zinc blende GaN co-doped with 16.7% Zn and 16.7% Ge on the cation sites, stress-free, one quasi-random Ga32Zn8Ge8N48 cell by r2SCAN+rVV10 (remark: not checked against measurements) -> cell parameter a 4.493 Å